Simulation summary

Calculations on the reaction Mo(PhEt)2 → C16H19Mo* + H* (by C-H scission; Mo(PhEt)2 = bis(ethylbenzene)molybdenum) at a full inhibitor layer of acetylacetone (enol) (bound by Hacac → C5H7O2* + ½ H2; 3.3 per nm²), less one molecule per cell, on clean molybdenum (110) surface (A = 1.54 nm², P = 10 Pa) with transition-state theory on r2SCAN+rVV10 (remark: not checked against measurements; assumes that the H is carried off; with estimated vibrations) yield a log10 of the site-normalised net rate (s⁻¹) at 150 °C, parallel reactions not considered of 1.0, a log10 of the site-normalised net rate (s⁻¹) at 250 °C, parallel reactions not considered of 0.4 and a log10 of the site-normalised net rate (s⁻¹) at 350 °C, parallel reactions not considered of 0.0.
Calculations on the reaction HfI4 → HfI3* + I* on clean copper (111) surface (A = 0.88 nm², P = 10 Pa) with transition-state theory on rev-vdW-DF2//r2SCAN+rVV10 (remark: this method missed its lab check on sticking probabilities; the product can fall back, so it assumes a further step that takes 1 s) yield a log10 of the site-normalised net rate (s⁻¹) at 150 °C, parallel reactions not considered of 0.0, a log10 of the site-normalised net rate (s⁻¹) at 250 °C, parallel reactions not considered of 0.1, a log10 of the site-normalised net rate (s⁻¹) at 350 °C, parallel reactions not considered of 0.1 and a log10 of the site-normalised net rate (s⁻¹) at 450 °C, parallel reactions not considered of 0.0.
Calculations on the reaction C3H9OSi* + H2 → C3H10OSi + H* at a full inhibitor layer of (dimethylamino)trimethylsilane (bound by SiMe3(NMe2) + H* → SiC3H9* + C2H7N; 3.9 per nm²) on amorphous Ta2O5 with 4.7 OH per nm² (1.27 nm² cell, gas at 10 Pa) with transition-state theory on ωB97M-V//r2SCAN+rVV10 (remark: r2SCAN+rVV10 missed its lab check on layers' densities and losses; one patch of a glass that a learned potential made; the loss may only thin the layer; the slab has a lower form) yield a log10 of the site-normalised net rate (s⁻¹) at 150 °C, parallel reactions not considered of -18.7, a log10 of the site-normalised net rate (s⁻¹) at 250 °C, parallel reactions not considered of -14.6, a log10 of the site-normalised net rate (s⁻¹) at 350 °C, parallel reactions not considered of -11.9 and a log10 of the site-normalised net rate (s⁻¹) at 450 °C, parallel reactions not considered of -9.9.
Calculations on the reaction [C2H3O2]* + Mo(cht)(CO)3 → [C2H3O2]Mo(cht)(CO)2* + CO (Mo(cht)(CO)3 = tricarbonyl(cycloheptatriene)molybdenum) at a full inhibitor layer of acetic acid (bound by AcOH + OH* → C2H3O2* + H2O; 5.4 per nm²) on amorphous Al$_2$O$_3$ film surface with an areal OH density of 7.2/nm² (A = 1.11 nm², P = 10 Pa) with transition-state theory on optB88-vdW//r2SCAN+rVV10 (remark: not checked against measurements; an unconfirmed saddle; one patch of a glass that a learned potential made; the reference layer relaxed to a lower form; the slab has a lower form; with estimated vibrations) yield a log10 of the site-normalised net rate (s⁻¹) at 150 °C, parallel reactions not considered of -11.1, a log10 of the site-normalised net rate (s⁻¹) at 250 °C, parallel reactions not considered of -9.1 and a log10 of the site-normalised net rate (s⁻¹) at 350 °C, parallel reactions not considered of -7.7.
With transition-state theory on HSE06-D3(BJ)//r2SCAN+rVV10, we obtain for the reaction SiCl4 → SiCl3* + Cl* (opening one of the surface's Si-Si bonds) on Si(100) (2×1) reconstructed surface with every dimer atom capped by one Cl (A = 1.18 nm², P = 10 Pa) (remark: r2SCAN+rVV10 missed its lab check on sticking probabilities; the product can fall back, so it assumes a further step that takes 1 s) a log10 of the site-normalised net rate (s⁻¹) at 150 °C, parallel reactions not considered of -41.2, a log10 of the site-normalised net rate (s⁻¹) at 250 °C, parallel reactions not considered of -33.2, a log10 of the site-normalised net rate (s⁻¹) at 350 °C, parallel reactions not considered of -27.9 and a log10 of the site-normalised net rate (s⁻¹) at 450 °C, parallel reactions not considered of -25.2.
Calculations on the reaction [C4H9O3P]H* + MoCl5 → [C4H9O3P]MoCl4* + HCl at a full inhibitor layer of butylphosphonic acid (bound by BuPO3H2 + OH* → PC4H10O3* + H2O; 3.4 per nm²), less one molecule per cell, on amorphous SiO2 with 4.1 OH per nm² (1.45 nm² cell, gas at 10 Pa) with transition-state theory on HSE06-D3(BJ)//r2SCAN+rVV10 (remark: not checked against measurements; a chelated product may be lower; no saddle was found; one patch of a glass that a learned potential made; the products lie above the transition state; the slab has a lower form; with estimated vibrations) yield a log10 of the site-normalised net rate (s⁻¹) at 250 °C, parallel reactions not considered of 1.5, a log10 of the site-normalised net rate (s⁻¹) at 400 °C, parallel reactions not considered of 3.9 and a log10 of the site-normalised net rate (s⁻¹) at 550 °C, parallel reactions not considered of 3.8.
With transition-state theory on rev-vdW-DF2//r2SCAN+rVV10, we obtain for the reaction Hf(NO3)4 → HfN3O10* + O* + NO* (in which further bonds part too) on bare W(110) (1.13 nm² cell, gas at 10 Pa) (remark: this method missed its lab check on sticking probabilities; a lower, reacted state exists; an upper limit; no saddle was found; other bonds change too) a log10 of the site-normalised net rate (s⁻¹) at 150 °C, parallel reactions not considered of 4.1, a log10 of the site-normalised net rate (s⁻¹) at 250 °C, parallel reactions not considered of 4.0, a log10 of the site-normalised net rate (s⁻¹) at 350 °C, parallel reactions not considered of 4.0 and a log10 of the site-normalised net rate (s⁻¹) at 450 °C, parallel reactions not considered of 4.0.
With transition-state theory on rev-vdW-DF2//r2SCAN+rVV10, we obtain for the reaction O-H* + Hf(NMe2)4 → O-Hf(NMe2)3* + HNMe2 (Hf(NMe2)4 = tetrakis(dimethylamido)hafnium) at a full inhibitor layer of pivalic acid (bound by tBuCOOH + OH* → C5H9O2* + H2O; 3.3 per nm²) on amorphous HfO$_2$ film surface with an areal OH density of 6.7/nm² (A = 1.19 nm², P = 10 Pa) (remark: not checked against measurements; a surface atom is drawn up, over an unknown barrier; an unconfirmed saddle; one patch of a glass that a learned potential made; with estimated vibrations) a log10 of the site-normalised net rate (s⁻¹) at 150 °C, parallel reactions not considered of -29.4, a log10 of the site-normalised net rate (s⁻¹) at 250 °C, parallel reactions not considered of -24.9 and a log10 of the site-normalised net rate (s⁻¹) at 350 °C, parallel reactions not considered of -21.7.